DFT results

Formula & Symmetry & System & Functional & Remark & Result \\
\hline
In2BrI & Cm & +2% biaxial strain in the (001) plane, other dimensions held & DFT-LDA & - & strain energy 4.090 meV atom⁻¹; average of the two in-plane principal stresses (tension taken as positive) 1.037 GPa \\
AgCuCoSn & #25 & applied [010]–[100] shear of +3% & PET-MAD-S 1.6 (machine-learned potential) & - & strain energy 1.913 meV atom⁻¹; shear stress 1.375 GPa \\
Mo2Se3Te & #156 & under biaxial strain of +1.6% in the (0001) plane, other dimensions fixed & PBE+D3(BJ) & - & strain energy 6.411 meV atom⁻¹; average of the two in-plane principal stresses (tension taken as positive) 3.140 GPa \\
Hf3Ti5N8 & P2/m & +3% biaxial strain in the (001) plane & DFT (r2SCAN) & doubtful & strain energy 29.06 meV atom⁻¹ \\
Ba2LaNbO6 & #12 & -3% biaxial strain parallel to (100) & DFT (PBEsol) & - & strain energy 26.31 meV atom⁻¹; average of the two in-plane principal stresses (tension taken as positive) -8.865 GPa \\
PbSn4Te5 & #139 & +1% [100] uniaxial strain & DFT (PBEsol) & - & strain energy 0.512 meV atom⁻¹; axial stress under uniaxial loading (tensile positive) 0.529 GPa \\
smithsonite (ZnCO3) & #167 & +1.5% strain along [1-100], no Poisson relaxation & DFT (PBEsol) & - & strain energy 1.389 meV atom⁻¹; axial stress under uniaxial loading (tensile positive) 3.682 GPa \\
alpha-WSnO4 & - & under biaxial strain of +2.4% in the (010) plane, other dimensions fixed & DFT (r2SCAN) & - & strain energy 7.452 meV atom⁻¹; average of the two in-plane principal stresses (tension taken as positive) 3.771 GPa \\
rhombohedral KNbO3 & #160 & -2% [0001] uniaxial strain & DFT (PBE) & - & strain energy 3.360 meV atom⁻¹; axial stress under uniaxial loading (tensile positive) -3.832 GPa \\
FeCo3PtNi3 & #25 & +2.4% strain along [010], no Poisson relaxation & MACE-MPA-0 (machine-learned potential) & - & strain energy 7.422 meV atom⁻¹; axial stress under uniaxial loading (tensile positive) 8.124 GPa \\
WO3 & #113 & under biaxial strain of +2.4% in the (001) plane, other dimensions fixed & DFT (PBE) & - & strain energy 14.53 meV atom⁻¹; average of the two in-plane principal stresses (tension taken as positive) 6.375 GPa \\
rock-salt NaF & #225 & -2% biaxial strain parallel to (001) & DFT (r2SCAN) & doubtful & strain energy 5.277 meV atom⁻¹ \\
In2Ga6Te3Se5 & #156 & applied [1-100]–[0001] shear of +2.4% & r2SCAN+D3(BJ) & - & strain energy 0.435 meV atom⁻¹; shear stress 0.199 GPa \\
ZrTi3O8 & #21 & applied [100]–[010] shear of +2.4% & PET-OMat-S+D3(BJ) (machine-learned potential) & - & strain energy 0.689 meV atom⁻¹; shear stress 0.711 GPa \\
SiCO4 & P21 & +2.4% biaxial strain in the (010) plane & DFT (PBEsol) & - & strain energy 6.118 meV atom⁻¹; average of the two in-plane principal stresses (tension taken as positive) 3.674 GPa \\
LuAl3O6 & #146 & +1.6% strain along [1-100], no Poisson relaxation & PET-MAD-S 1.6+D3(BJ) (machine-learned potential) & - & strain energy 2.941 meV atom⁻¹; axial stress under uniaxial loading (tensile positive) 6.182 GPa \\
alpha-LiAlO2 & - & -1.2% biaxial strain parallel to (0001) & DFT (PBE) & - & strain energy 3.622 meV atom⁻¹; average of the two in-plane principal stresses (tension taken as positive) -5.989 GPa \\
In3GaPSb3 & Pmm2 & +2.25% biaxial strain in the (001) plane, other dimensions held & MACE-MPA-0 (machine-learned potential) & - & strain energy 9.921 meV atom⁻¹; average of the two in-plane principal stresses (tension taken as positive) 2.112 GPa \\
Hg2STe & P3m1 & +1% biaxial strain in the (0001) plane & DFT (PBEsol) & - & strain energy 1.183 meV atom⁻¹; average of the two in-plane principal stresses (tension taken as positive) 0.753 GPa \\
MgZn2O3 & #8 & +2.4% biaxial strain parallel to (100) & SevenNet-0 (machine-learned potential) & - & strain energy 7.696 meV atom⁻¹; average of the two in-plane principal stresses (tension taken as positive) 4.142 GPa \\
Cd4Se3Te & P3m1 & -1.2% biaxial strain in the (0001) plane & DFT (PBE) & - & strain energy 2.449 meV atom⁻¹; average of the two in-plane principal stresses (tension taken as positive) -0.895 GPa \\
CuGaSSe & Pmm2 & +2% biaxial strain in the (001) plane, other dimensions held & DFT (PBE) & - & strain energy 7.075 meV atom⁻¹; average of the two in-plane principal stresses (tension taken as positive) 2.687 GPa \\
WMoS3Se & - & sheet, -0.8% in-plane uniaxial strain perpendicular to the shortest lattice vector & Stillinger-Weber (force field) & - & strain energy 0.631 meV atom⁻¹; 2D uniaxial stress σ (positive in tension) -0.875 N/m \\
GeSi2O6 & #21 & +1% strain along [100], no Poisson relaxation & DFT (r2SCAN) & - & strain energy 0.914 meV atom⁻¹; axial stress under uniaxial loading (tensile positive) 2.018 GPa \\